Computed values

When the gas-phase reaction NbF<sub>4</sub>I + HI → NbF<sub>3</sub>I<sub>2</sub> + HF is calculated with transition-state theory with Eckart tunneling on CCSD(T)//ωB97X-D3(BJ) (remark: the same calculation in ωB97M-V missed its lab check on rates; its basis overbinds saddles with such heavy atoms, so the barrier is probably too low), the log10 of the rate constant in cm³ molecule⁻¹ s⁻¹ (100 °C, high-pressure limit) is -19.1, the log10 of the rate constant in cm³ molecule⁻¹ s⁻¹ (200 °C, high-pressure limit) is -18.0, the log10 of the rate constant in cm³ molecule⁻¹ s⁻¹ (300 °C, high-pressure limit) is -17.2 and the log10 of the rate constant in cm³ molecule⁻¹ s⁻¹ (400 °C, high-pressure limit) is -16.6.
When a surface Ti atom (bonded to 5 N and H; 0.1 Å below the adsorbate-free surface's top heavy atom; one of 2 alike) beside intact adsorbed SiH2 on clean TiN(100) surface (coverage 0.86 per nm²) is calculated with PBEsol ΔSCF on r2SCAN+rVV10 geometries (remark: its lab check passed, but had no case like this), the core-level Ti 2p3/2 binding-energy shift (relative to the substrate's own line) is 0.02 eV.
When an O–P defect pair (O<sub>P</sub>–P<sub>In</sub>) in zinc-blende indium phosphide (charge +1, C3v symmetry, local vibrational mode: the highest of 7 found about its light atoms, 2-fold degenerate) is calculated with PBEsol at r2SCAN's lattice (remark: further local modes may be missing), the harmonic wavenumber (64-site cell, one k-point) is 421 cm-1.
When Cr replacing B (Cr<sub>B</sub>) in cubic boron arsenide (F-43m) (net spin 3 μB at charge 0 and 4 μB at charge -1) is calculated with HISS (remark: such values missed their lab check), the relaxation energy (charge 0, from the geometry of charge -1) is 0.17 eV, the Huang Rhys factor (charge 0, from the geometry of charge -1) is 11, the effective phonon energy (charge 0, along the 0/-1 configuration coordinate) is 16 meV, the relaxation energy (charge -1, from the geometry of charge 0) is 0.17 eV, the Huang Rhys factor (charge -1, from the geometry of charge 0) is 10 and the effective phonon energy (charge -1, along the 0/-1 configuration coordinate) is 17 meV.
When an O atom (bonded to 2 In and 1 Ga at 1.96 to 2.11 Å) in amorphous InGaZnO_x (In/Ga/Zn molar ratio 4/1/1) (defect-free, quenched sample 6) is calculated with LAK on r2SCAN geometries (remark: such values missed their lab check; a learned potential made the glass), the quadrupole coupling C_Q of ¹⁷O is 2.86 MHz.
When Mg-Ti co-doped wurtzite GaN with 16.7% Mg and 16.7% Ti on the cation sites ((0001) film at +2% biaxial strain, one quasi-random Ga32Mg8Ti8N48 cell) is calculated with DFT (r2SCAN) (remark: not checked against measurements), the electromechanical coupling kt² is 7.6 %.
When Ga on Hf's site next to a vacancy of O in HfZrO4 (Pc) (on the O site with 2 Hf + 1 Zr neighbours at a mean 2.11 Å, net spin 1 μB at charge 0 and 0 μB at charge -1) is calculated with DFT (r2SCAN) (remark: one charge is never the lowest (negative U); such values missed their lab check), the relaxation energy (charge 0, from the geometry of charge -1) is 1.60 eV and the relaxation energy (charge -1, from the geometry of charge 0) is 1.48 eV.
When an O atom (neighbours Zn at 2.06 Å (which has 4 O), Zn at 2.13 Å (5 O), In at 2.14 Å (5 O), In at 2.16 Å (6 O)) in amorphous InGaZnO_x (In/Ga/Zn molar ratio 2/1/3) (defect-free, quenched sample 4, 1 eV broadening, energy scale calibrated to ZnO's measured peak) is calculated with LAK with a full core hole on r2SCAN geometries (remark: not checked against measurements; a learned potential made the glass), the peak cross-section of the O K-edge absorption (1st of 3 peaks) is 0.96 Mb, the peak cross-section of the O K-edge absorption (2nd of 3 peaks) is 0.60 Mb and the peak cross-section of the O K-edge absorption (3rd of 3 peaks) is 0.63 Mb.
We ran LAK on r2SCAN geometries on an O atom (of a hydroxyl; neighbours Ga at 2.09 Å (which has 5 O), In at 2.13 Å (6 O), In at 2.48 Å (5 O); H at 0.964 Å; 0.96 Å from the defect) at interstitial H (charge -1; as a hydroxyl; nearest metals Ga at 2.3 Å, Ga at 2.4 Å, In at 2.5 Å, Ga at 2.6 Å and In at 2.9 Å) in amorphous InGaZnO_x (In/Ga/Zn molar ratio 1/2/1) (remark: such values missed their lab check; a learned potential made the glass; metals trap two of the electrons, and in HSE06 such forms are almost never as stable as charge +1; includes a lasting rearrangement of the glass) and found that its quadrupole coupling C_Q of ¹⁷O is -6.01 MHz and its field-gradient asymmetry η is 0.70.
We ran hybrid DFT (HSE06) on a vacancy of Ga next to interstitial H in zinc-blende GaAs (F-43m) (in its lowest form at each charge) (remark: the spin is unsure) and found that its transition level above valence band (0/-1) is 0.24 eV, its pressure coefficient of the transition level's height above the valence band (0/-1) is -7 meV/GPa and its pressure coefficient of the transition level's depth below the conduction band (0/-1) is 125 meV/GPa.
When an O atom (bonded to 3 In and 1 Ga; 3.99 Å from the defect) at an O vacancy (charge 0; the missing O was bonded to 3 In; nearest metals In at 1.7 Å, In at 2.0 Å, In at 2.2 Å, In at 3.2 Å and In at 3.3 Å) in amorphous oxide of In and Ga in the atomic ratio 2:1 is calculated with DFT (r2SCAN) (remark: not checked against measurements; a learned potential made the glass; with the core hole its sign may differ), the initial-state O 1s binding-energy shift (relative to its element's mean in the defect-free film) is -0.13 eV and the initial-state O 1s binding-energy shift (relative to the same atom without the defect) is 0.06 eV.
When O_i near the SiO<sub>2</sub>/Si<sub>0.5</sub>Ge<sub>0.5</sub>(001) interface, Si<sub>0.5</sub>Ge<sub>0.5</sub> coherently strained to Si (1.0 Å into the Si0.5Ge0.5 from interface 2, bonded to 2 Si at charge 0, Fermi level at the VBM of Si0.5Ge0.5, against O2 molecules) is calculated with HISS (remark: one site in one model; not converged with the cell's size; not checked against measurements), the formation energy (charge 0) is -4.05 eV.